Computed values

- Hg₂AsOF₅ in Pm: hybrid DFT (HSE06) calculated band gap E_g 3.44 eV
- CdICl in P3m1: hybrid DFT (HSE06) calculated band gap E_g 3.01 eV